{"formula": "NaC6", "sg": "P6/mmm, hexagonal", "case": "spin-orbit: if heavy", "xc": "anisotropic Eliashberg theory in r2SCAN", "superconducting transition temperature from anisotropic Eliashberg theory in r2SCAN, including any correction for spin-orbit coupling [K]": 31.8}
{"formula": "ZnMnSnN3", "sg": "C222, orthorhombic", "xc": "r2SCAN", "heat of formation [eV per atom]": -0.13}
{"formula": "Ba2YAg5S6", "sg": "C2/m, monoclinic", "xc": "strained cells' levels (r2SCAN, without spin-orbit coupling)", "conduction-band deformation potential [eV]": 0.8}
{"formula": "Ho2Ni3Si5", "sg": "Ibam, orthorhombic", "xc": "r2SCAN", "width of the hyperbolic energy window [eV]": 0.00, "chroma C*": 0.0, "CIELAB L*": 75, "a* (CIE 1976 L*a*b*)": 0.00, "CIELAB b*": 0.0, "smallest principal plasma frequency ħω_p [eV]": 2.71}
{"formula": "ordered In0.5GaAl0.5BiSb", "sg": "R3m, rhombohedral", "xc": "r2SCAN", "density [g/cc]": 6.09, "signed distance to the hull of all other phases (positive above) [meV/atom]": 21, "cohesive energy Ec [eV per atom]": 2.79, "density of states at the Fermi level [per eV per atom]": 0.01}
{"formula": "Pb2FeTaO6", "sg": "I4mm, tetragonal", "xc": "HSE06", "theoretical lowest direct bandgap [eV]": 3.34, "density [g/cc]": 9.21}
{"formula": "HgZn2S3", "sg": "Fdd2", "case": "(132) surface", "xc": "r2SCAN", "surface energy γ [J/m2]": 0.43}
{"formula": "HgBS", "sg": "P-3m1, trigonal", "xc": "r2SCAN+rVV10", "magnetic moment per atom [μB/atom]": 0.00}
{"formula": "Ac2MgIn", "sg": "Fm-3m, cubic", "case": "spin-orbit: if heavy", "xc": "the Boltzmann equation for a metal (r2SCAN, scaled by Ziman's formula, with PBEsol's spin-orbit correction)", "electrical resistivity due to phonon scattering at 77 K in the Ziman approximation, using r2SCAN with any correction for spin-orbit interaction [uOhm cm]": 20.52}
{"formula": "MgSn2O5", "sg": "C2/c, monoclinic", "xc": "HSE06, with r2SCAN's spin-orbit correction", "theoretical absorber energy bandgap (Eg) in the photodiode [eV]": 3.91}
{"formula": "ordered Mg0.25Cd0.5Zn0.25Sb", "sg": "Pc, monoclinic", "case": "temperature: 600, bands: hse06, carriers: holes, doping: 19", "xc": "phonons at Γ and the response to a field (r2SCAN)", "static dielectric constant εs (AMSET input)": 26.1, "effective POP energy [meV]": 13}
{"formula": "MnScGaS4", "sg": "Pnma, orthorhombic", "xc": "r2SCAN", "shear modulus G [GPa]": 35, "E [GPa]": 90}
{"formula": "In4S3", "sg": "Pnnm, orthorhombic", "xc": "TASK", "theoretical energy gap [eV]": 1.44}
{"formula": "GeSb2Se4", "sg": "R3m, rhombohedral", "xc": "r2SCAN+rVV10", "shear modulus G [GPa]": 23, "E [GPa]": 57}
{"formula": "RuGa2Al", "sg": "P42nm", "xc": "r2SCAN", "density [g/cc]": 6.36, "cohesive energy Ec [eV per atom]": 4.34}
{"formula": "ScV(BO3)2", "sg": "R-3, rhombohedral", "xc": "r2SCAN", "shear modulus G [GPa]": 89, "E [GPa]": 232}
{"formula": "Cs2Cu3SnF12", "sg": "P2_1/c, monoclinic", "xc": "r2SCAN", "volume per atom [Å³ per atom]": 16.4}
{"formula": "MnCu3", "sg": "I4/mmm", "case": "(114) surface", "xc": "r2SCAN", "electron work function [eV]": 4.61}
{"formula": "delafossite CuFeO2", "sg": "R-3m", "case": "temperature: 300", "xc": "Boltzmann equation in r2SCAN+U", "r2SCAN+U average phonon linewidth-to-frequency ratio at 300 K [%]": 2.0, "relative contribution of phonon coherences to the lattice thermal conductivity at 300 K (BTE, r2SCAN+U) [%]": 0.70}
{"formula": "SiC", "sg": "P6_222, hexagonal", "xc": "r2SCANh", "heat of formation [eV per atom]": 0.33, "lab value": "SiC (3C, F-43m): formation enthalpy = -62.7 kJ/mol (298 K)"}
{"formula": "Na2LaAg(BO3)2", "sg": "P21/c", "xc": "HSE06", "volume per atom [Å³ per atom]": 12.9}
{"formula": "Na3BiSe3", "sg": "P2_13, cubic", "xc": "r2SCAN+rVV10", "density [g/cc]": 4.88, "signed distance to the hull of all other phases (positive above) [meV/atom]": 26, "cohesive energy Ec [eV per atom]": 3.01}
{"formula": "HfZrCu2", "sg": "P1", "case": "(010) surface", "xc": "r2SCAN", "surface energy γ [J/m2]": 1.80}
{"formula": "TlTaO3", "sg": "Fd-3m", "xc": "r2SCAN", "heat of formation [eV per atom]": -2.48}
{"formula": "ordered HfTe0.5SeS0.5", "sg": "P2/m, monoclinic", "xc": "r2SCAN", "volume per atom [Å³ per atom]": 28.1}
{"formula": "Gd3W2P3N12", "sg": "Ia-3d", "xc": "r2SCAN", "shear modulus G [GPa]": 147, "E [GPa]": 364}
{"formula": "ordered Cs0.875Li0.125Pb", "sg": "Pa-3, cubic", "case": "temperature: 300", "xc": "r2SCAN+rVV10", "phonon thermal conductivity κph in the direction where it is highest, from the Boltzmann equation with r2SCAN at 300 K [W m⁻¹ K⁻¹]": 0.12, "κL (avg., isotopically pure, 300 K, r2SCAN-BTE) [W m⁻¹ K⁻¹]": 0.12, "four-phonon scattering rate of heat-carrying phonons normalized to their total rate at 300 K (Boltzmann equation, r2SCAN functional) [%]": 16.0, "phonon mean free path at which the normalized cumulative κL reaches 0.5 (BTE with r2SCAN, T = 300 K) [nm]": 7.1, "a-axis lattice thermal conductivity at 300 K (r2SCAN, phonon BTE) [W m⁻¹ K⁻¹]": 0.12, "κ_lat,b (300 K, BTE, r2SCAN) [W m⁻¹ K⁻¹]": 0.12}
{"formula": "Ge2S3", "sg": "P6_3/mmc, hexagonal", "xc": "r2SCAN", "spectral width of the transparent region above the lowest plasmon frequency [eV]": 0.66, "width of the hyperbolic energy window [eV]": 0.52, "chroma C*": 8, "CIELAB L*": 62, "a* (CIE 1976 L*a*b*)": -2, "CIELAB b*": -7}
{"formula": "HgO", "sg": "P4_1, tetragonal", "xc": "r2SCAN+D4", "magnetic moment per atom [μB/atom]": 0.00}
{"formula": "PtSc6N4", "sg": "I4/mmm, tetragonal", "xc": "r2SCAN", "density [g/cc]": 5.78, "signed distance to the hull of all other phases (positive above) [meV/atom]": 49, "cohesive energy Ec [eV per atom]": 6.28, "density of states at the Fermi level [per eV per atom]": 0.25}
{"formula": "Ti2GaB2", "sg": "P-6m2", "case": "spin-orbit: if heavy", "xc": "r2SCAN", "ρph(300 K) along the best-conducting direction (r2SCAN, SOC-corrected where applicable) [uOhm cm]": 13.80, "ratio of worst-direction to best-direction resistivity in r2SCAN, after any SOC correction": 3.22, "electrical resistivity due to phonon scattering at 77 K in the Ziman approximation, using r2SCAN with any correction for spin-orbit interaction [uOhm cm]": 1.85, "d ln ρe-ph/dT at T = 300 K (r2SCAN, SOC-corrected where applicable) [% per K]": 0.412, "r2SCAN Drude scattering time τ of electrons at 300 K, including any SOC correction [fs]": 17.7, "Drude plasma energy at the r2SCAN level, with any correction for the spin-orbit interaction [eV]": 3.92}
{"formula": "NiV2O6", "sg": "P21/c", "case": "(100) surface", "xc": "r2SCAN+U", "surface energy γ [J/m2]": 0.75}